DFT results

Crystal	Symmetry	Case	Method	Remark	Result
Ge	Fd-3m	interstitial Ni at the extrinsic stacking fault on (111), charge 0, relative to its lowest site in the bulk	PBEsol on rescaled r2SCAN geometries (VASP)	not checked against measurements	segregation energy at a site with 6 germanium neighbours, 1.6 Å from the fault centre -0.095 eV; segregation energy at a site with 6 germanium neighbours, 3.3 Å from the fault centre -0.159 eV
Si dangling bond back-bonded to two Si and one O near the interface of the Al$_2$O$_3$/SiO$_2$/Si(001) stack	-	0.6 Å deep in Si, interface 1, top SiO$_2$/Si(001) interface	HSE06 hybrid DFT	one site in one model; this method failed its lab check	effective electron correlation energy, U_eff, of the defect in charge state 0 0.93 eV
TiN (100), bare	-	reaction C2H3O2* → C2H3O* + O* at a full inhibitor layer of acetic acid (bound by AcOH → C2H3O2* + ½ H2; 5.6 per nm²), 1.78 nm² surface unit cell	optB88-vdW//r2SCAN+rVV10	r2SCAN+rVV10 missed its lab check on layers' densities and losses; the products may lie far above their lowest places	ΔE$_{rxn}$ to the adsorbed products 1.93 eV
gaseous Cu(NMe2)2	-	name: bis(dimethylamido)copper	binary-encounter-Bethe (BEB) theory on Hartree-Fock orbitals with an ωB97M-V threshold	not checked against measurements; its ionization threshold is unsure; Hartree-Fock's electronic state may differ from DFT's	electron-impact total ionization cross section (TICS) at 50 eV 17.6 Å²; electron-impact total ionization cross section (TICS) at 70 eV 18.8 Å²; electron-impact total ionization cross section (TICS) at 100 eV 18.6 Å²; electron-impact total ionization cross section (TICS) at 200 eV 15.2 Å²; electron-impact total ionization cross section (TICS) at 500 eV 9.27 Å²; electron-impact total ionization cross section (TICS) at 1000 eV 5.74 Å²
Mo	-	-	r2SCAN (VASP)	not checked against measurements	S$_F$, summed over both spins 48.4 Å⁻²; average Fermi velocity 9.55 ×10⁵ m/s; density of states at the Fermi level 0.540 states/(eV atom)
wurtzite AlN alloyed with Sc at 50% of the cation sites	-	(0001) film, -2% biaxial strain, one Al$_{24}$Sc$_{24}$N$_{48}$ SQS	r2SCAN+rVV10	not checked against measurements	a-axis lattice parameter 3.317 Å; cell parameter c 5.018 Å
low-density amorphous structure of InGaZnO$_4$ at 4.75 grams per cubic centimetre	-	Ga atom (with a share of the trapped electrons; neighbours O at 1.83, 1.93 and 2.04 Å; nearest metal In at 2.81 Å; 1.52 Å from the defect) at an O vacancy (charge 0; the missing O was bonded to 1 In and 2 Ga; nearest metals Ga at 1.5 Å, In at 1.9 Å, Ga at 2.7 Å, Zn at 3.2 Å and Zn at 3.3 Å)	HSE06 ΔSCF on r2SCAN geometries	not checked against measurements; a learned potential made the glass	ΔBE(Ga 2p) relative to the Ga mean in the defect-free film -0.55 eV
asymmetric 43.1° grain boundary (3 -15 5)/(13 -9 3) (Σ37) in fluorite CoSi2	-	-	LAK + Landauer transport	the same calculation in r2SCAN missed its lab check on pure metals' clean boundaries	area-specific resistance 3.06 fΩ m²; mean electron reflectance with the (3 -15 5) grain as the incident side 70.8 %; mean electron reflectance with the (13 -9 3) grain as the incident side 71.1 %; Landauer conductance per unit area 0.2317 ×10¹⁵ S/m²
W(110) whose terrace holds 0.9 F atoms per nm²	-	etch step *WO + *F → WOF(g) (the W is an adatom, and takes F from the terrace), surface unit cell of 1.13 nm²	r2SCAN+rVV10	-	zero-point vibrational energy correction to the activation barrier -0.02 eV
gas-phase reaction Al(CH3)BrCl → AlCl + CH3Br	-	-	transition-state theory on ωB97M-V//PBE0-D3(BJ) with Lindemann falloff	this method missed its lab check on main-group rates; the program warned about an electronic state	log10(k/s⁻¹) at 300 °C and 100 Pa N$_2$ -25.0
(20-23)/(20-23) symmetric tilt interface with common [1-210] axis between two grains of hcp Ru	-	-	RPBE	not checked against measurements	W$_{sep}$ 4.08 J/m²
wurtzite AlN alloyed with In at 8.33% of the cation sites	-	(0001) film under +1% biaxial strain, one quasirandom Al$_{44}$In$_4$N$_{48}$ supercell, lowest of the unconstrained polarization-reversal paths found, 48 f.u. reversed	r2SCAN+rVV10	not checked against measurements	ferroelectric switching barrier 89.3 meV per formula unit
cubic AlIr	Pm-3m	isolated 0.78 nm thick (111) slab, 9 atomic planes thick, aluminum outermost on each side	RPBE on rescaled r2SCAN geometries	-	density of states at the Fermi level 0.392 states/(eV atom)
unsupported 10-cation-layer ZrO$_2$ (101) slab cleaved from the tetragonal P42/nmc phase	-	clean slab, indexed to a 3.6 × 3.6 × 5.2 Å bulk cell	r2SCAN+rVV10	not checked against measurements; the k-mesh can miss a band edge	E$_{vac}$ − E$_{CBM}$(bulk) averaged over both faces 2.96 eV
2H-WSe$_2$	-	tungsten-site platinum	HSE06 hybrid DFT	-	highest stable defect charge state 1 e
clean C54-TiSi$_2$(001)	-	C atom (bonded to H and 2 C, and to Ti of the surface) of intact adsorbed HfCp(NMe2)3, surface coverage 0.64 nm⁻²	PBEsol ΔSCF on r2SCAN+rVV10 geometries	not checked against measurements; the thin slab distorts; the surface is metastable, as it has a lower form; partly dissociated, with a bond stretched by over 18%	core-level C 1s binding-energy shift (relative to C bonded to H, 2 C and Hf in gaseous HfCp(NMe2)3, after adding the adsorbate-free surface's work function) -1.83 eV
amorphous In-Ga-Zn-O (In:Ga:Zn = 3:2:1)	-	O atom (bonded to 2 In and 1 Zn; 2.77 Å from the defect) at an O vacancy holding one H (charge -1; as H on metal; the missing O was bonded to 3 In and 1 Ga; nearest metals Ga at 2.0 Å, In at 2.3 Å, In at 2.3 Å, In at 2.8 Å and Zn at 3.5 Å)	r2SCAN meta-GGA	not checked against measurements; a learned potential made the glass; it may ionize in a larger cell; metals trap two of the electrons, and in HSE06 such forms are almost never as stable as charge +1; includes a lasting rearrangement of the glass; without the cell's charged background, about 0.2 eV higher per unit of positive charge; with the core hole its sign may differ	initial-state O 1s binding energy relative to the average for oxygen in the defect-free film -0.25 eV; O 1s binding energy shift in the initial-state approximation, relative to the same atom without the defect 0.05 eV
C	Fd-3m	cleavage on the (100) plane, cut between atomic planes 0.89 Å apart	r2SCAN meta-GGA	-	maximum local magnetic moment at a rigid opening of 1.9 Å 0.23 μ_B; maximum local magnetic moment at a rigid opening of 2.6 Å 0.21 μ_B; maximum local magnetic moment at a rigid opening of 3.6 Å 0.22 μ_B; maximum local magnetic moment at large rigid separation 0.22 μ_B
the reaction CH2C(CH2)OH* → CH2C(CH2)O* + H* on Cu(111)	-	-	harmonic transition-state theory on RPBE//rev-vdW-DF2	-	log10(k$_1$/s⁻¹), forward step, T = 200 °C 4.0; log10(k$_1$/s⁻¹), forward step, T = 300 °C 5.5; log10(k$_1$/s⁻¹), forward step, T = 400 °C 6.5; log10 k$_b$ (s⁻¹ per site, unit coverages) at 300 °C 7.4
amorphous HfO$_2$ surface at a coverage of 6.7 OH per nm²	-	O atom (bonded to C and Si; O-C 1.41 Å, O-Si 1.68 Å) of intact adsorbed Si(OEt)4, surface coverage 0.84 nm⁻²	PBEsol ΔSCF on r2SCAN+rVV10 geometries	not checked against measurements; one small patch, and a learned potential made the glass; a bond of the surface opens	O 1s core-level shift relative to O bonded to C and Si in gas-phase TEOS -1.14 eV
AlAs	-	aluminum-site titanium, q = +1, defect density 1×10²⁰ cm⁻³, without phonon-carrier scattering	PBEsol (partly with r2SCAN force constants) + T-matrix and Boltzmann transport	the same calculation in r2SCAN missed its lab check on dopants that give free carriers; the defect's scattering is probably a little low	lattice thermal conductivity κ$_L$ at 200 K 46.6 W m-1 K-1; lattice thermal conductivity κ$_L$ at 400 K 26.8 W m-1 K-1; lattice thermal conductivity κ$_L$ at 600 K 18.8 W m-1 K-1
tetragonal NbAs	I4$_1$md	isolated 0.59 nm thick (001) slab, thickness: 4 atomic layers, termination: asymmetric (Nb on top), adsorbate: F (ordered, top side only), coverage: 8.3 atoms/nm²	RPBE on rescaled r2SCAN geometries	not checked against measurements	fluorine adsorption energy ΔE$_{ads}$ per adatom (referenced to ½ F$_2$, negative if favorable, without zero-point correction) -4.26 eV
amorphous Ta$_2$N with one Ta atom replaced by Si	-	averaged over the different sites	r2SCAN meta-GGA	not checked against measurements; a learned potential made the glass; some hops don't start from their lowest state; only 2 sites gave a value; sites were chosen for an easy hop of the host's atom	binding energy of the solute–V_Ta pair at neighbouring sites (positive = bound) 0.30 eV; activation energy of the vacancy hop relative to that of Ta itself (difference in barriers minus vacancy binding) -0.94 eV
gas-phase abstraction pathway from ZnCl$_2$ + CH$_3$ to ZnCl + CH$_3$Cl	-	-	ωB97X-D3(BJ)	-	ΔS$_{rxn}$ at 298 K and 1 bar 8.8 J/(mol K); ΔZPE_rxn 17.7 kJ mol⁻¹